When a freestanding sheet of Se4SnZr is calculated with PBEsol, the WF is 5.86 eV.